First-principles data

| compound | space group | system | functional | calculated band gap Eg [eV] |
|---|---|---|---|---|
| Ni2Ga2Al | P-3m1, No. 164 | (11-20) surface plane, 4.0 Å thin film | hybrid DFT (HSE06) | 0.00 |